Simulation summary

At the LAK on r2SCAN geometries level, a Zn atom (bonded to 4 O; 2.85 Å from the defect) at interstitial H (charge +1; as a hydroxyl; nearest metals Zn at 2.5 Å, Zn at 2.6 Å, In at 2.7 Å, Zn at 2.9 Å and Zn at 3.0 Å) in a-InGaZnO<sub>4</sub> obtained at a quenching rate of 3 K ps⁻¹ (remark: such values missed their lab check; a learned potential made the glass) shows a zinc-67 quadrupolar coupling C_Q of 28.2 MHz.